orthorhombic BaMgSnAs2 (No. 36) / DFT-PBEsol / average DOS within approximately ±0.2 eV of the Fermi level 0.096 states/eV per atom / Hill shear modulus 22.65 GPa / E_VRH 56.99 GPa / ν (Hill average) 0.258 / polycrystalline longitudinal sound velocity 3.650 km s⁻¹ / transverse elastic wave velocity in the polycrystal 2.085 km s⁻¹
triclinic Pb2Cd2S3Te (No. 1), v_{S}^{×} center (site 2 of 3), 32-atom cell / MN12-SX / calculated E_gap (HOMO-LUMO) 0.655 eV